Computed values

Compound, Space group, Theory, Result
SrMgB12, P4/mmm, DFT (r2SCAN), electron effective mass in the ab plane 0.26 m0; electron m* (∥ c) 0.35 m0
Sr6Ga2N, P2_1/c, DFT (r2SCAN), single-crystal elastic constant C11 46.7 GPa; single-crystal elastic constant C12 13.7 GPa; single-crystal elastic constant C13 14.9 GPa; single-crystal elastic constant C22 23.2 GPa; single-crystal elastic constant C23 14.4 GPa; single-crystal elastic constant C33 45.7 GPa
PbCu(CO3)2, P-1, DFT (r2SCAN), total magnetic moment per atom 0.0 Bohr magnetons per atom
Li3YBi2Se6, C2/m, DFT (r2SCAN), electron effective mass at 3° from the normal to the ab plane 3.2 m0; effective electron mass m*e (⊥ to that direction) 0.32 m0
Ba6Si2Sb, Immm, DFT (r2SCAN), product of resistivity and electron mean free path along the least favourable axis 162 ×10⁻¹⁶ Ω m²; current spin polarization 9 %
AgPt3O6, Cmmm, DFT (r2SCAN), magnetization 0.060 T; spin polarization at the Fermi level -38 %
CaWN3, C2/m, DFT (r2SCAN), average volume of calcium atoms by Bader partitioning 13.1 Å3; average volume of tungsten atoms by Bader partitioning 11.6 Å3; average volume of nitrogen atoms by Bader partitioning 15.9 Å3
perovskite-type PrRh3B, -, DFT (r2SCAN), density of electronic states at εF 0.55 per eV per atom
BaEu2(PO4)2, R-3m, DFT (r2SCAN), volume 13 Å^3/atom
LiReF6, R-3, DFT (r2SCAN), enthalpy of formation -2.6 eV/atom
(NO2)TaF6, Cmmm, r2SCAN+rVV10, splitting of the top two valence bands 0.00 eV
CaNi, R-3m, r2SCAN+rVV10, ratio of absorption cross-section to particle volume for a small sphere suspended in water at wavelengths of 400 to 700 nm 23 μm²/μm³; ratio of absorption cross-section to particle volume for a small sphere suspended in water at wavelengths of 700 to 1350 nm 10 μm²/μm³